2H-WSSe in P63mc (-1% biaxial strain in the (0001) plane) was studied in PBE+D3(BJ), where its static dielectric constant ε0 equals 12.6. Mg3SSe2 in P3m1 was studied in DFT-PBEsol, where its static dielectric constant ε0 equals 7.1.